Simulation summary

Crystal; Symmetry; System; Method; Remark; Result
H2O impurity (one molecule, intact or as two OH) in underdense amorphous InGaZnO4 (4.75 g/cm³); -; at a site beside a void where it rests at charge 0 as two hydroxyls, with O bonded to Ga at 1.84 Å, In at 2.45 Å, and O bonded to Zn at 1.92 Å, In at 2.25 Å; DD-PBE0; "a learned potential made the glass; not checked against measurements, and a related check on crystals missed; one site in one model"; E(2 OH) − E(intact molecule) -0.40 eV
Si; Fd-3m; ordered B-for-Si substitution (1 per 8 Si sites), electrically neutral P-43m cell of Si7B, tensile test along [111], fully relaxed apart from the imposed strain; r2SCAN; -; "energy relative to the unstrained structure at 15% tensile strain 185.2 meV/atom; energy relative to the unstrained structure at 17.5% tensile strain 245.5 meV/atom; energy relative to the unstrained structure at 18.2% tensile strain 263.7 meV/atom; energy relative to the unstrained structure at 18.8% tensile strain 276.6 meV/atom; energy relative to the unstrained structure at 19.4% tensile strain 292.2 meV/atom"